DFT results

We ran r²SCAN on an O atom (bonded to 3 In; 3.01 Å from the defect) at an O vacancy with one H 2.6 Å away (charge -1; as H on metal; the missing O was bonded to 3 In and 1 Ga; the metals nearest to the vacant site are In at 1.7 Å, Ga at 2.2 Å, In at 2.2 Å, Ga at 2.5 Å and Ga at 3.5 Å) in amorphous InGaO_x (In/Ga = 2/1) (remark: not checked against measurements; a learned potential made the glass; metals trap two of the electrons, and in HSE06 such forms are almost never as stable as charge +1; without the cell's charged background, about 0.2 eV higher per unit of positive charge; with the core hole its sign may differ) and found that its initial-state O 1s binding-energy shift (relative to its element's mean in the defect-free film) is -0.49 eV and its initial-state O 1s binding-energy shift (relative to the same atom without the defect) is 0.11 eV.
When an O atom (bonded to 2 In and 2 Zn; 3.53 Å from the defect) at an O vacancy with one H 3.6 Å away (charge -1; as H on metal; the missing O was bonded to 1 In and 3 Zn; the metals nearest to the vacant site are In at 2.0 Å, Zn at 2.1 Å, In at 2.4 Å, In at 2.6 Å and Zn at 3.1 Å) in amorphous In-Zn oxide (In:Zn = 1:1) is calculated with r²SCAN (remark: not checked against measurements; a learned potential made the glass; it may ionize in a larger cell; metals trap two of the electrons, and in HSE06 such forms are almost never as stable as charge +1; without the cell's charged background, about 0.2 eV higher per unit of positive charge; with the core hole its sign may differ), the initial-state O 1s binding-energy shift (relative to its element's mean in the defect-free film) is 0.29 eV and the initial-state O 1s binding-energy shift (relative to the same atom without the defect) is -0.03 eV.